Mo5Si3 in I4/mcm (W5Si3-type structure, in shear on (110) along [1-11], other stresses relaxed) was studied in DFT (r2SCAN), where its distance between the Mo-Si neighbours that the load stretches most (at 0% shear strain) equals 2.528 Å, its distance between the Mo-Si neighbours that the load stretches most (at 1.4% shear strain) equals 2.541 Å, its distance between the Mo-Si neighbours that the load stretches most (at 3.5% shear strain) equals 2.563 Å, its distance between the Mo-Si neighbours that the load stretches most (at 7% shear strain) equals 2.605 Å, its distance between the Mo-Si neighbours that the load stretches most (at 10.5% shear strain) equals 2.653 Å and its distance between the Mo-Si neighbours that the load stretches most (at 14% shear strain) equals 2.710 Å.